Relaxed structures from a DFT study of the reaction TiF4* → TiF3* + F* on Al-terminated γ-TiAl(110) precovered with 3.7 CH3CH(CH2)CH3 per nm²

They can include metastable forms and reference structures, such as a clean host or a free molecule. Learned potentials proposed many of the starting structures, and made any amorphous part.

A slab (Al48C20H45Ti36), relaxed in rev-vdW-DF2 with the first 48 atoms held:
149
Lattice="12.1905 0 0 -4.0635 11.2331 0 0 0 27.5" pbc="T T F"
Al 0 1.404 6
Al 4.064 1.404 6
Al 8.127 1.404 6
Al 0 4.212 6
Al 4.064 4.212 6
Al 8.127 4.212 6
Al 0 7.021 6
Al 4.064 7.021 6
Al 8.127 7.021 6
Al 0 9.829 6
Al 4.064 9.829 6
Al 8.127 9.829 6
Ti 2.032 0 7.404
Ti 6.095 0 7.404
Ti 10.159 0 7.404
Ti 2.032 2.808 7.404
Ti 6.095 2.808 7.404
Ti 10.159 2.808 7.404
Ti -2.032 5.617 7.404
Ti 2.032 5.617 7.404
Ti 6.095 5.617 7.404
Ti -2.032 8.425 7.404
Ti 2.032 8.425 7.404
Ti 6.095 8.425 7.404
Al 0 1.404 8.808
Al 4.064 1.404 8.808
Al 8.127 1.404 8.808
Al 0 4.212 8.808
Al 4.064 4.212 8.808
Al 8.127 4.212 8.808
Al 0 7.021 8.808
Al 4.064 7.021 8.808
Al 8.127 7.021 8.808
Al 0 9.829 8.808
Al 4.064 9.829 8.808
Al 8.127 9.829 8.808
Ti 2.032 0 10.212
Ti 6.095 0 10.212
Ti 10.159 0 10.212
Ti 2.032 2.808 10.212
Ti 6.095 2.808 10.212
Ti 10.159 2.808 10.212
Ti -2.032 5.617 10.212
Ti 2.032 5.617 10.212
Ti 6.095 5.617 10.212
Ti -2.032 8.425 10.212
Ti 2.032 8.425 10.212
Ti 6.095 8.425 10.212
Al -0.012 1.38 11.604
Al 4.081 1.425 11.618
Al 8.128 1.407 11.647
Al -0.001 4.187 11.593
Al 4.071 4.22 11.618
Al 8.136 4.256 11.638
Al 0.009 7.028 11.616
Al 4.06 7.022 11.614
Al 0.001 9.845 11.605
Al 4.059 9.818 11.609
Al 8.122 7.019 11.712
Al 8.12 9.786 11.708
Ti 2.059 0.001 13.01
Ti 6.087 0.041 13.005
Ti 2.022 2.786 12.991
Ti 10.15 2.792 13.007
Ti -1.917 5.622 13.041
Ti 2.009 5.586 12.983
Ti 1.989 8.449 13
Ti 6.069 11.172 13.028
Ti 6.141 2.902 13.069
Ti -1.96 8.419 13.104
Ti 6.002 5.659 13.159
Ti 6.001 8.385 13.159
Al -0.017 1.401 14.291
Al 4.095 1.435 14.329
Al 0.008 4.16 14.295
Al 3.957 4.179 14.318
Al 8.246 4.297 14.314
Al 3.964 9.838 14.291
Al 0.019 9.872 14.334
Al 3.823 7.024 14.369
Al 8.068 1.438 14.674
Al 0.118 7.025 14.708
Al 8.529 9.85 14.781
H 6.482 6.133 15.168
Al 9.393 6.922 15.236
C 5.773 7.018 15.181
H 6.433 7.933 15.233
H 3.892 6.875 16.409
H 0.115 1.287 16.56
H 5.758 2.356 16.637
H 1.416 5.952 16.568
C 0.639 6.739 16.65
C 5.011 6.931 16.569
H 6.813 10.412 16.586
H 2.369 0.199 16.658
C 8.224 1.137 16.671
H 5.168 4.753 16.709
C 7.914 10.369 16.663
H 8.992 0.345 16.759
H 9.85 4.257 16.93
H 1.985 8.41 16.898
H 4.929 9.088 16.881
H -0.389 9.298 16.872
H 2.374 11.164 16.881
H 8.673 2.034 17.134
H -0.197 6.261 17.192
C 9.019 6.99 17.206
C 0.292 0.446 17.284
C 5.343 5.649 17.328
H 7.918 7.075 17.274
C 5.207 8.174 17.431
H 8.143 9.547 17.364
C 6.965 0.725 17.451
C 1.188 7.904 17.485
H -2.798 7.985 17.51
C 1.79 0.415 17.571
C 6.001 1.902 17.612
H 8.204 4.323 17.602
H 6.402 5.64 17.623
H 6.256 8.277 17.74
C 9.267 4.512 17.831
C 0.11 8.942 17.792
H 2.143 1.376 17.977
H 5.058 1.593 18.093
H 6.458 2.687 18.24
H 4.73 5.566 18.238
H 10.619 0.898 18.337
C 9.494 5.962 18.252
H 4.583 8.114 18.334
H 0.521 9.821 18.311
H -2.046 10.861 18.31
H -1.61 6.095 18.389
H -0.678 8.505 18.43
C 11.695 0.817 18.546
H 9.561 3.811 18.629
H 2.589 6.65 18.608
H 3.923 10.512 18.741
C 7.325 0.154 18.829
C 1.806 7.401 18.796
H -0.15 1.778 18.963
H 11.834 0.042 19.319
H 7.855 0.912 19.43
H 1.035 6.919 19.419
H 2.248 8.224 19.383
H 2.363 11.082 19.39
H 7.748 6.093 19.561
C 8.84 6.243 19.611
H 9.018 7.282 19.93
H 9.233 5.573 20.393
